Calculated properties

crystal	space group	system	functional	lowest zone-centre optic mode frequency (negative when imaginary) [cm^-1]
tantalum molybdenum nitride Ta3Mo3N4	P4mm, tetragonal	+1% uniaxial strain along [110], other dimensions held	DFT-r2SCAN	68.23